Compound, Symmetry, Theory, Remark, ΔEf [eV/atom]
Pb6CdTe7, "I4/mmm, no. 139", r2SCAN+rVV10, doubtful: it includes the strain energy of another functional's geometry, -0.47
Na4TeO5, "I4, no. 79", LDA, doubtful: it includes the strain energy of another functional's geometry, -1.79
LaRuC2, P41, r2SCAN, -, -0.31
CuInSn2O6, "R3, no. 146", HSE06, doubtful: it includes the strain energy of another functional's geometry, -1.43
VNbO4, "P-4m2, no. 115", rev-vdW-DF2, doubtful: it includes the strain energy of another functional's geometry, -2.49
NaMgBiI6, "P312, no. 149", PBEsol, -, -1.02
CsHgAs3O6, "R3, no. 146", MACE-MPA-0 (machine-learned potential), -, -1.27
V2ZrS4Te2, "P-3m1, no. 164", rev-vdW-DF2, -, -1.00
La2Pd6In, P-3m1, SevenNet-0 (machine-learned potential), -, -0.73
Mg2CdZn2Se5, "I-4m2, no. 119", PBEsol, -, -0.85
CaIn2Sb, P4/mmm, PBEsol, -, -0.45
Nb5MoSn2, "P-4m2, no. 115", WC, doubtful: it includes the strain energy of another functional's geometry, -0.18
FePtGa2, "P4/mmm, no. 123", SevenNet-0 (machine-learned potential), -, -0.34
Cd2ZnC10N4O8H14Cl4, "P-1, no. 2", r2SCAN+rVV10, -, -0.71
C6H14Cl4CoN2, "P21/c, no. 14", SCAN+rVV10, doubtful: it includes the strain energy of another functional's geometry, -0.41
Al3Sb2Se, Immm, r2SCAN, -, -0.18
Fe6BSi2, "P-62m, no. 189", PET-OMat-S (machine-learned potential), -, -0.34
Ti2Pd3, "Cmcm, no. 63", PET-OMat-S (machine-learned potential), -, -0.61
CaAuAs, "P-62m, no. 189", r2SCAN, -, -0.93
ScZr2Rh4Zn, "R-3m, no. 166", LDA, doubtful: it includes the strain energy of another functional's geometry, -0.80
RbNaMnH6, "F-43m, no. 216", MACE-MPA-0 (machine-learned potential), -, -0.11
HfZr3Si2C6, "P3m1, no. 156", r2SCAN, -, -0.23
SnMoSSe3, "Pm, no. 6", BEEF-vdW, -, -0.34
Ir2As5O12, "C2/m, no. 12", PBEsol, -, -0.91